isolated neutral Ar–Ta diatomic system, lowest state identified, spin-unrestricted SCF by scalar-relativistic Hartree-Fock (remark: unlike r2SCAN's) => Nα − Nβ at R = 1.2 Å 3, Nα − Nβ at R = 1.6 Å 5, Nα − Nβ at R = 1.8 Å 5, Nα − Nβ at R = 2 Å 5, Nα − Nβ at R = 2.4 Å 5, Nα − Nβ at R = 2.6 Å 5
isolated neutral Hg–Bi diatomic system, lowest state identified, spin-unrestricted SCF by scalar-relativistic PBE0 (remark: unlike r2SCAN's) => Nα − Nβ at R = 2.4 Å 1
isolated neutral Rh–Ta diatomic system, lowest state identified, spin-unrestricted SCF by scalar-relativistic r2SCAN => Nα − Nβ at R = 0.35 Å 2, Nα − Nβ at R = 0.45 Å 4, Nα − Nβ at R = 0.5 Å 4, Nα − Nβ at R = 0.6 Å 4, Nα − Nβ at R = 0.7 Å 4, Nα − Nβ at R = 0.9 Å 2
an isolated pair of neutral Mo and Au atoms, lowest electronic state found, spin-unrestricted by scalar-relativistic PBE0 (remark: unlike r2SCAN's) => Nα − Nβ at R = 1.5 Å 3
isolated neutral Zn–Ru diatomic system, lowest state identified, spin-unrestricted SCF by scalar-relativistic CCSD(T) (remark: unlike r2SCAN's) => Nα − Nβ at R = 0.4 Å 0.00
isolated neutral Cu–Mo diatomic system, lowest state identified, spin-unrestricted SCF by scalar-relativistic r2SCAN => Nα − Nβ at R = 1.3 Å 3, Nα − Nβ at R = 1.4 Å 5, Nα − Nβ at R = 1.5 Å 5, Nα − Nβ at R = 1.6 Å 5, Nα − Nβ at R = 1.8 Å 5, Nα − Nβ at R = 2 Å 5
isolated neutral Ti–Ba diatomic system, lowest state identified, spin-unrestricted SCF by scalar-relativistic r2SCAN => Nα − Nβ at R = 2.4 Å 4, Nα − Nβ at R = 2.6 Å 4
isolated neutral C–Tc diatomic system, lowest state identified, spin-unrestricted SCF by scalar-relativistic r2SCAN (remark: spin-contaminated, so the true ground state's may differ) => Nα − Nβ at R = 1.2 Å 1
isolated neutral Y–Bi diatomic system, lowest state identified, spin-unrestricted SCF by scalar-relativistic ωB97M-V (remark: unlike r2SCAN's) => Nα − Nβ at R = 1.6 Å 0.00
isolated neutral Ga–Se diatomic system, lowest state identified, spin-unrestricted SCF by scalar-relativistic r2SCAN => Nα − Nβ at R = 0.6 Å 1, Nα − Nβ at R = 0.7 Å 1, Nα − Nβ at R = 0.8 Å 1, Nα − Nβ at R = 0.9 Å 1, Nα − Nβ at R = 1 Å 1, Nα − Nβ at R = 1.1 Å 1
isolated neutral Cs–Re diatomic system, lowest state identified, spin-unrestricted SCF by scalar-relativistic r2SCAN => Nα − Nβ at R = 1 Å 0.00, Nα − Nβ at R = 1.1 Å 0.00, Nα − Nβ at R = 1.2 Å 2, Nα − Nβ at R = 1.3 Å 2, Nα − Nβ at R = 1.4 Å 2, Nα − Nβ at R = 1.5 Å 2
isolated neutral Si–Ru diatomic system, lowest state identified, spin-unrestricted SCF by scalar-relativistic r2SCAN => Nα − Nβ at R = 1.1 Å 0.00, Nα − Nβ at R = 1.2 Å 0.00, Nα − Nβ at R = 1.3 Å 0.00, Nα − Nβ at R = 1.4 Å 0.00, Nα − Nβ at R = 1.5 Å 2, Nα − Nβ at R = 1.6 Å 2
an isolated pair of neutral S and Te atoms, lowest electronic state found, spin-unrestricted by scalar-relativistic r2SCAN => Nα − Nβ at R = 0.25 Å 0.00, Nα − Nβ at R = 0.3 Å 2, Nα − Nβ at R = 0.45 Å 2, Nα − Nβ at R = 0.5 Å 4, Nα − Nβ at R = 0.6 Å 2, Nα − Nβ at R = 0.7 Å 2
isolated neutral B–Nb diatomic system, lowest state identified, spin-unrestricted SCF by scalar-relativistic r2SCAN (remark: spin-contaminated, so the true ground state's may differ) => Nα − Nβ at R = 0.7 Å 0.00, Nα − Nβ at R = 0.8 Å 0.00, Nα − Nβ at R = 0.9 Å 0.00
an isolated pair of neutral Ge and Lu atoms, lowest electronic state found, spin-unrestricted by scalar-relativistic Hartree-Fock (remark: unlike r2SCAN's) => Nα − Nβ at R = 0.4 Å 3, Nα − Nβ at R = 0.8 Å 3, Nα − Nβ at R = 2.2 Å 3
an isolated pair of neutral Ne and V atoms, lowest electronic state found, spin-unrestricted by scalar-relativistic CCSD(T) (remark: unlike r2SCAN's) => Nα − Nβ at R = 2.2 Å 3, Nα − Nβ at R = 2.4 Å 3, Nα − Nβ at R = 2.6 Å 3
isolated neutral Ar–Mo diatomic system, lowest state identified, spin-unrestricted SCF by scalar-relativistic MP2 (remark: unlike r2SCAN's) => Nα − Nβ at R = 1.1 Å 0.00, Nα − Nβ at R = 1.2 Å 0.00
isolated neutral Te–Lu diatomic system, lowest state identified, spin-unrestricted SCF by scalar-relativistic r2SCAN => Nα − Nβ at R = 1.5 Å 1, Nα − Nβ at R = 1.6 Å 1, Nα − Nβ at R = 1.8 Å 1, Nα − Nβ at R = 2 Å 1, Nα − Nβ at R = 2.2 Å 1, Nα − Nβ at R = 2.4 Å 1
isolated neutral P–Ti diatomic system, lowest state identified, spin-unrestricted SCF by scalar-relativistic Hartree-Fock (remark: unlike r2SCAN's) => Nα − Nβ at R = 1.2 Å 3, Nα − Nβ at R = 1.6 Å 3, Nα − Nβ at R = 1.8 Å 3
an isolated pair of neutral As and Cd atoms, lowest electronic state found, spin-unrestricted by scalar-relativistic r2SCAN => Nα − Nβ at R = 2.4 Å 3, Nα − Nβ at R = 2.6 Å 3
isolated neutral Be–Te diatomic system, lowest state identified, spin-unrestricted SCF by scalar-relativistic Hartree-Fock (remark: unlike r2SCAN's) => Nα − Nβ at R = 2 Å 2
isolated neutral Mg–Y diatomic system, lowest state identified, spin-unrestricted SCF by scalar-relativistic MP2 (remark: unlike r2SCAN's) => Nα − Nβ at R = 1.6 Å 1, Nα − Nβ at R = 2.8 Å 1
isolated neutral Rb–Te diatomic system, lowest state identified, spin-unrestricted SCF by scalar-relativistic ωB97M-V (remark: unlike r2SCAN's) => Nα − Nβ at R = 0.5 Å 3
isolated neutral Be–W diatomic system, lowest state identified, spin-unrestricted SCF by scalar-relativistic r2SCAN => Nα − Nβ at R = 2.2 Å 6